{"formula": "Pd₃Se₄", "sg": "C2/m", "case": "(011)-oriented surface", "xc": "LDA", "specific surface energy [J m⁻²]": 0.67}
{"formula": "ScZr₇Ru", "sg": "R3", "case": "(3-1-21)-oriented surface", "xc": "r²SCAN", "specific surface energy [J m⁻²]": 1.77}
{"formula": "Ru2Be3Ge", "sg": "P4/mmm", "case": "(101) surface", "xc": "GGA-PBEsol", "specific surface energy [J m⁻²]": 1.97}
{"formula": "Cs₄Ba₃Bi(CO₃)₄SeF₃", "sg": "Pm", "case": "(103)-oriented surface", "xc": "r²SCAN+rVV10", "remark": "may be polar", "specific surface energy [J m⁻²]": 0.43}
{"formula": "Sr₄Al₆WO₁₆", "sg": "I-4", "case": "(121)-oriented surface", "xc": "r²SCAN", "specific surface energy [J m⁻²]": 1.20}
{"formula": "TlSc₃Te₅", "sg": "C2/m", "case": "(20-1)-oriented surface", "xc": "r²SCAN", "specific surface energy [J m⁻²]": 0.37}
{"formula": "Cu₆AlSi", "sg": "Pmm2", "case": "(012)-oriented surface", "xc": "r²SCAN", "specific surface energy [J m⁻²]": 1.52}
{"formula": "Y₄C₃", "sg": "I-43d", "case": "(100)-oriented surface", "xc": "r²SCAN", "remark": "may be polar", "specific surface energy [J m⁻²]": 1.62}